Simulation summary

formula, case, theory, remark, activation barrier from the adsorbed reactant [eV], reverse activation barrier from the separately adsorbed products [eV]
reaction Ir(C2H4)* → Ir* + C2H4* on Ir(111) precovered with 3.9 CO per nm², A = 1.03 nm², RPBE//rev-vdW-DF2, DFT didn't follow the whole path, 1.78, 0.21